Within PBEsol, TaSiC2 [Pmn21] is found to have a bulk modulus of 211 GPa.
YNi$_4$Sn [Cmmm] was studied in PET-OMat-S (machine-learned potential), where its bulk modulus equals 132 GPa.
Mg3Rh2Ni [Cmmm] was studied in PET-OMat-S (machine-learned potential), where its bulk modulus equals 106 GPa.
Co$_2$Fe$_3$ [C2/m] was studied in PBEsol, where its bulk modulus equals 217 GPa.